DFT results

| compound | space group | system | theory | remark | computed smallest direct gap [eV] |
|---|---|---|---|---|---|
| In₄N₃P | P4̄3m, No. 215 | - | r2SCANh | doubtful: the run may have ended in a false, metastable or unconverged electronic or spin state | 0.209 |
| SrPbF6 | R-3 | +2.25% shear strain between [1-100] and [11-20] | hybrid DFT (HSE06) | - | 6.094 |